Q: What does r2SCAN give for Sc3S [Cmcm]?
A: The interband ε2 (0.5 eV) is 34, the interband ε2 (0.75 eV) is 30, the interband ε2 (1 eV) is 23, the interband ε2 (1.25 eV) is 22, the interband ε2 (1.5 eV) is 19 and the interband ε2 (2 eV) is 15.

Q: What does r2SCAN give for V2Mo5Cr [Pbam]?
A: The formation energy is -0.03 eV per atom.

Q: What does r2SCAN give for V2WIr3 [P4/mmm]?
A: The states at the Fermi level per eV per atom of its element (V 3d) is 1.43, the states at the Fermi level per eV per atom of its element (W 5d) is 0.59 and the states at the Fermi level per eV per atom of its element (Ir 5d) is 0.41.

Q: What does r²SCAN+rVV10 give for ZrP2Se6 [R3]?
A: The distance to the next valence band is 0.23 eV.

Task: estimate the r2SCAN result for La2Pd12Si7 [P-3].
Answer: shear modulus 56.8 GPa, Young's modulus 152 GPa, Poisson ratio 0.34, density 8.57 g/cm³, hydrostatic bulk modulus 154 GPa and universal anisotropy index 0.39

Q: What does r2SCAN give for Fr4OsO6 [R-3c]?
A: The energy above hull is 0.0 meV/atom, the density is 7.42 g/cm³ and the formation energy with spin-orbit coupling is -1.479 eV/atom.

Task: estimate the r2SCAN result for Sr3PdGa3 [C2/m].
Answer: volume 27.6 Å³ per atom

Q: What does r2SCAN give for Mn2AuSe4 [C2/m]?
A: The magnetisation is 0.48 T and the spin polarisation at Fermi level is 100 %.

Task: estimate the r2SCAN result for Sr7Al13 [P-3m1].
Answer: absorption of a small sphere in water (400 to 700 nm) 16 μm²/μm³ and absorption of a small sphere in water (700 to 1350 nm) 5.4 μm²/μm³

Task: estimate the r2SCAN result for the 193Ir Mössbauer spectrum of ScIr2Zn [P4/mmm].
Answer: isomer shift against Ir metal (Ir) 0.20 mm/s

Task: estimate the r2SCAN result for Pd4Ag3Ga [I4/mmm].
Answer: colour CIELAB (L*) 81, colour CIELAB (a*) 0.00, colour CIELAB (b*) 4 and colour CIELAB (C*) 4

Task: estimate the r2SCAN result for CaCu4ZnGa2 [R-3m].
Answer: mean Bader charge (Ca) 1.40 e, mean Bader charge (Cu) -0.35 e, mean Bader charge (Zn) 0.17 e and mean Bader charge (Ga) -0.08 e

Q: What does r2SCAN give for Sc2CSe [R-3m]?
A: The states at the Fermi level per eV per atom of its element (Sc 3d) is 0.062, the states at the Fermi level per eV per atom of its element (C 2p) is 0.029 and the states at the Fermi level per eV per atom of its element (Se 4p) is 0.043.

Q: What does r2SCAN give for LaNiCu2 [P-1]?
A: The absorption of a small sphere in water (400 to 700 nm) is 16 μm²/μm³ and the absorption of a small sphere in water (700 to 1350 nm) is 5.8 μm²/μm³.

Q: What does r2SCAN give for LaPtAs [P63/mmc]?
A: The interband ε2 (0.5 eV) is 21, the interband ε2 (0.75 eV) is 14, the interband ε2 (1 eV) is 9.8, the interband ε2 (1.25 eV) is 18, the interband ε2 (1.5 eV) is 21 and the interband ε2 (2 eV) is 16.

Q: What does HSE06 give for C17H18ClNO [P-1]?
A: The computed band gap is 4.17 eV.